DFT results

Formula & Space group & Case & Method & Thermopower S with 1e+18 carriers/cm³ at 600 K [uV/K] & Thermopower S with 1e+19 carriers/cm³ at 600 K [uV/K] & Thermopower S with 1e+20 carriers/cm³ at 600 K [uV/K] & Thermopower S with 1e+21 carriers/cm³ at 600 K [uV/K] \\
\hline
Ca5GeSe6 & C2/m & holes & HSE06+SOC & 723 & 525 & 328 & 141 \\